Within BLYP+D3(BJ)-ATM, BeZn3Te4 (#215) (+1.5% (001) biaxial strain) is found to have a softest optical mode frequency at q = 0 (negative if unstable) of 52.93 cm-1, a mean electronic dielectric constant ε∞ of 8.421, a polarization-averaged long-wavelength refractive index of 2.902 and a double refraction (ne − no) of -0.035.
Within PET-OMat-S (machine-learned potential), Co3Ge (#221) is found to have a softest optical mode frequency at q = 0 (negative if unstable) of 149.8 cm-1.
Within HSEsol, AlPt5P (#123) is found to have a softest optical mode frequency at q = 0 (negative if unstable) of 69.65 cm-1.
CsKPb2O3 (#5) was studied in DFT (PBEsol), where its softest optical mode frequency at q = 0 (negative if unstable) equals 51.83 cm-1, its mean electronic dielectric constant ε∞ equals 4.902 and its polarization-averaged long-wavelength refractive index equals 2.214.
Ta2WMo2C5 (#156) was studied in DFT (PBEsol), where its softest optical mode frequency at q = 0 (negative if unstable) equals 85.68 cm-1, its basal-plane resistivity due to electron-phonon scattering at 300 K equals 26.29 μΩ-cm, its ρph(300 K) along c equals 80.65 μΩ-cm, its electron-phonon coupling strength λ equals 0.629 and its electron MFP at 300 K equals 4.761 nm.
BaAg2Si2 (#139) was studied in hybrid DFT (HSE06), where its softest optical mode frequency at q = 0 (negative if unstable) equals 72.48 cm-1.
Sc3Zn2In (#123) was studied in SevenNet-0 (machine-learned potential), where its softest optical mode frequency at q = 0 (negative if unstable) equals 61.55 cm-1.
Within AM05, Cu2InAlS4 (#121) is found to have a softest optical mode frequency at q = 0 (negative if unstable) of 72.17 cm-1.
CaGa2O4 (#227) was studied in DFT (PBEsol), where its softest optical mode frequency at q = 0 (negative if unstable) equals 138.6 cm-1, its mean electronic dielectric constant ε∞ equals 3.979, its average κL at 300 K equals 6.935 W/(m·K), its isotopically pure lattice thermal conductivity κ_pure at 300 K, averaged over x, y and z equals 6.958 W/(m·K), its polarization-averaged long-wavelength refractive index equals 1.995 and its double refraction (ne − no) equals 0.000. When CaGa2O4 (phase not stated) is measured, the refractive index is 1.751 (at 589 nm, least principal value).
Within SevenNet-0 (machine-learned potential), Sr3Y4O9 (#146) is found to have a softest optical mode frequency at q = 0 (negative if unstable) of 69.80 cm-1.
Within DFT (r2SCAN), Ta2Si (#140) (+2.4% [100] uniaxial strain, lateral dimensions fixed) is found to have a softest optical mode frequency at q = 0 (negative if unstable) of 110.9 cm-1.
Within DFT (r2SCAN), HfRuNiAl (#216) is found to have a softest optical mode frequency at q = 0 (negative if unstable) of 185.7 cm-1.
Fr2AgScBr2Cl4 (I4/mmm) was studied in PET-MAD-S 1.6 (machine-learned potential), where its softest optical mode frequency at q = 0 (negative if unstable) equals 31.22 cm-1.
Within DFT (r2SCAN), SrSn2Te3 (#164) is found to have a softest optical mode frequency at q = 0 (negative if unstable) of 23.91 cm-1.
HfZrMoAu (#216) was studied in BEEF-vdW, where its softest optical mode frequency at q = 0 (negative if unstable) equals 116.3 cm-1.
anhydrite (CaSO4) (#63) (uniaxial [100] strain of +0.8%) was studied in DFT (r2SCAN), where its softest optical mode frequency at q = 0 (negative if unstable) equals 60.25 cm-1, its average κL at 300 K equals 5.604 W/(m·K) and its isotopically pure lattice thermal conductivity κ_pure at 300 K, averaged over x, y and z equals 5.656 W/(m·K). When unstrained CaSO4 (anhydrite, Cmcm) is measured, the thermal conductivity is 4.76 W/(m K) (polycrystal, 298 K, average over crystal orientations).